First-principles data

We ran r2SCAN on a neutral missing Ga atom in hexagonal GaNZr2 [P63/mmc] (32-atom supercell) and found that its mean density of states in a window of roughly ±0.4 eV centred on EF is 0.404 states/eV per atom.
When cubic AlCoNbNi [F-43m] is calculated with r2SCAN, the mean density of states in a window of roughly ±0.4 eV centred on EF is 0.651 states/eV per atom, the spin polarization P close to the Fermi level is -41.51 % and the maximum local spin moment is 1.450 μB.
When a neutral Al-on-Pt antisite in TiPtCuAl [F-43m] (32-atom cell) is calculated with rev-vdW-DF2, the mean density of states in a window of roughly ±0.4 eV centred on EF is 0.446 states/eV per atom.
When an As-for-Si substitution in cubic Sc4Si3 [I-43d] (sublattice concentration 1/12) is calculated with TM, the mean density of states in a window of roughly ±0.4 eV centred on EF is 0.577 states/eV per atom.